r²SCAN gives tetragonal Fe1 Ir8 (I4/mmm, No. 139) (+2% isotropic strain within the (001) plane) a lattice constant a of 8.281 Å, a lattice constant c of 3.763 Å, a density of 20.51 g/cm³, a mean distance to the nearest neighbour of 2.703 Å, a shortest distance from Ir to its first shell of neighbours of 2.700 Å and a longest distance from Ir to its first shell of neighbours of 2.771 Å.